amorphous In-Ga oxide (In:Ga = 3:1), O atom (neighbours In at 2.07 Å (which has 4 O), Ga at 2.11 Å (6 O), In at 2.17 Å (6 O), In at 2.21 Å (5 O)), defect-free, quenched sample 7, 1 eV broadening, energy scale calibrated to ZnO's measured peak; r2SCAN with a full core hole (remark: such values missed their lab check; a learned potential made the glass); O K-edge onset energy (σ = 0.25 Mb): 531.82 eV; center of gravity of the O K-edge absorption from 528 to 548 eV: 538.33 eV; location of the 1st of 4 maxima in the O K-edge absorption cross-section: 533.7 eV; O K-edge absorption peak energy (2nd of 4 peaks): 535.9 eV; O K-edge XAS peak energy E_peak (3rd of 4): 538.9 eV; oxygen K-edge absorption peak energy (4th of 4 peaks): 543.6 eV
In-Ga-Zn oxide (amorphous, 1:3:2 metal atomic ratio), O atom (neighbours Ga at 1.91 Å (which has 4 O), Zn at 1.97 Å (3 O), Zn at 2.15 Å (4 O), In at 2.16 Å (5 O)), quenched structure 8, no defects, broadening of 1 eV, energy axis shifted so the ZnO peak matches experiment; LAK with a full core hole on r2SCAN geometries (remark: such values missed their lab check; a learned potential made the glass); O K-edge onset energy (σ = 0.25 Mb): 532.25 eV; center of gravity of the O K-edge absorption from 528 to 548 eV: 538.51 eV; location of the 1st of 2 maxima in the O K-edge absorption cross-section: 533.8 eV; O K-edge absorption peak energy (2nd of 2 peaks): 538.8 eV
splitting of surface-bound CH3CH2OH into surface-bound CH3CHOH and H on the molybdenum (110) surface already carrying 2.3 ethylcyclopentadienyl ligands per square nanometer, lateral cell area: 1.75 nm²; r2SCAN+rVV10//rev-vdW-DF2 (remark: not checked against measurements); reaction energy with each species adsorbed separately: -0.71 eV
PbF2(s) (Fm-3m), etch reaction PbF2(s) + 2 CH4(g) → Pb(CH3)2(g) + 2 HF(g); r2SCAN+rVV10; overall reaction energy per atom removed: 5.69 eV
Re monomer on bare MgO(100), without surface reaction; rev-vdW-DF2 (remark: the same calculation in r2SCAN+rVV10 missed its lab check); energy released on adsorbing a free atom from vacuum (positive if exothermic): 0.95 eV
amorphous In-Zn oxide (In:Zn = 1:3), Zn atom (bonded to 4 O at 1.97 to 2.02 Å), defect-free, quenched sample 7; HSE06 on r2SCAN geometries (remark: such values missed their lab check; a learned potential made the glass; the sign means little, as η is near 1); electric quadrupole interaction constant C_Q(⁶⁷Zn): -12.2 MHz
Si3Ge (P-4m2) with Ga on 0.521% of the Si sites (1.9×10²⁰ cm⁻³), ordered alloy, periodic array of neutral dopants, site beside 2 Si and 2 Ge, at the undoped r2SCAN lattice, site symmetry mm2, no spin-orbit coupling; LAK on r2SCAN geometries (remark: the same calculation in HSE06 missed its lab check; another form is close in energy, and other methods may prefer it); hole effective mass from the plasma frequency: 0.338 m_0; bare plasma frequency ω_p: 0.876 eV
wurtzite Al0.67Sc0.33N(0001) capacitor with short-circuited Ir(111) electrodes, 8 cation planes thick, ordered alloy with zigzag chains of the rarer cation, fcc Ir strained to fit the film, abrupt single-domain model, polarized from bottom to top, with one N moved from the film's outermost layer into the electrode at the bottom interface, one per 55 Å², neutral cell, planes counted from the interface that the polarization points away from; r2SCAN+rVV10 (remark: not checked against measurements); mean net Bader charge on the cations of cation layer 7: 2.22 e; mean net Bader charge on the cations of cation layer 8: 2.17 e
AlN(0001), with three F for every four top Al atoms, surface Al atom (bonded to 3 N, and to Cl of the adsorbate; 1.7 Å below the adsorbate-free surface's top heavy atom; one of 3 alike) beside intact adsorbed SiCl4, coverage 1.00 per nm²; r2SCAN+rVV10 (remark: the slab has an unscreened polarization field; at best metastable, as a reacted form is lower; a bond of the surface opens); distance from Al to its nearest bonded N neighbour: 1.86 Å; longest Al-N bond distance: 1.90 Å; surface–adsorbate Al–Cl bond length: 2.35 Å
the reaction Cu(iPr-amd)* → Cu* + iPr-amd* on Al-terminated θ-CuAl2(001) precovered with 2.7 CH3CH(CH2)CH3 per nm², 1.83 nm² cell, iPr-amd: N,N'-diisopropylacetamidinate; harmonic transition-state theory on r2SCAN+rVV10//rev-vdW-DF2 (remark: the same calculation in rev-vdW-DF2 missed its lab check on clean surfaces' barriers; the surface itself rearranges; the layer rearranges into a lower form than its reference; counts from the reactant's rearranged layer; the search may have missed a lower arrangement of the layer; may be too fast, as any rise to the separated fragments isn't counted); log10 of the rate constant of the forward reaction in s⁻¹ at 200 °C: 3.2; log10 of the rate constant of the forward reaction in s⁻¹ at 300 °C: 4.8; log10 of the rate constant of the forward reaction in s⁻¹ at 400 °C: 5.9
In-Ga-Zn oxide (amorphous, 1:4:1 metal atomic ratio), O atom (bonded to 1 Ga and 2 Zn; 2.83 Å from the defect) at interstitial H (charge -1; as a hydroxyl; nearest metals Zn at 2.4 Å, Ga at 2.5 Å, Zn at 2.6 Å, Ga at 2.6 Å and In at 3.1 Å); HSE06 on r2SCAN geometries (remark: such values missed their lab check; a learned potential made the glass; metals trap two of the electrons, and in HSE06 such forms are almost never as stable as charge +1; includes a lasting rearrangement of the glass; the sign means little, as η is near 1); ¹⁷O C_Q: -4.97 MHz
a-InGaZnO4 (cooling rate 3 K/ps), O atom (bonded to 1 In, 1 Ga and 1 Zn; 3.51 Å from the defect) at interstitial H (charge -1; as a hydroxyl; nearest metals Zn at 2.5 Å, In at 2.5 Å, Zn at 2.5 Å, In at 2.6 Å and Zn at 2.6 Å); r2SCAN (remark: such values missed their lab check; a learned potential made the glass; it may ionize in a larger cell; metals trap two of the electrons, and in HSE06 such forms are almost never as stable as charge +1; includes a lasting rearrangement of the glass); ¹⁷O C_Q: 5.45 MHz; EFG asymmetry parameter η: 0.10
Ru(0001), with a quarter layer of O in hcp hollows (2×2), C atom (bonded to 3 F and C; one of 2 alike) of intact adsorbed hexafluoroacetylacetone (enol), coverage 0.99 per nm²; PBEsol ΔSCF on r2SCAN+rVV10 geometries (remark: not checked against measurements); core-level C 1s binding-energy shift (relative to C bonded to 3 F and C in gaseous Hhfac, a mean over 2 such atoms, after adding the adsorbate-free surface's work function): -2.36 eV
sapphire (aluminum oxide), magnesium–nitrogen complex (Mg_Al–N_O), charge 0, spin 1, about C1 symmetry, nucleus: O with 4 Al at 1.86 to 1.99 Å, 2.58 Å from the atom with the most spin; PBEsol on HSE06 geometries; ¹⁷O isotropic hyperfine coupling constant: -4.82 MHz; ¹⁷O anisotropic hfi parameter (A∥ − a)/2: -6.21 MHz; ¹⁷O NQCC: 1.60 MHz; net spin within the atom's Voronoi cell: 0.071 electrons
monoclinic hafnia, strontium–copper complex (Sr_Hf–Cu_i), charge 0, spin 1/2, about C1 symmetry, nucleus: Hf with 7 O at 2.04 to 2.29 Å, 3.77 Å from the atom with the most spin; r2SCAN on HSE06 geometries (remark: hardly checked against measurements for such a metal; the isotropic part lacks core polarization); isotropic hyperfine coupling constant of ¹⁷⁷Hf: 3.92 MHz; dipolar ¹⁷⁷Hf hyperfine coupling constant T (A∥ = a_iso + 2T): 0.99 MHz
zincblende indium phosphide (F-43m, cubic), substitutional sodium impurity at the indium site (Na_In), charge -1, spin 1/2, about C3v symmetry, nucleus: P with 3 In at 2.55 to 2.56 Å and 1 Na at 2.79 Å, with the most spin; DD-PBE0 on HSE06 geometries (remark: the isotropic part lacks core polarization); ³¹P Fermi contact hyperfine constant: 77.8 MHz; b(³¹P) (A∥ = a + 2b): 194 MHz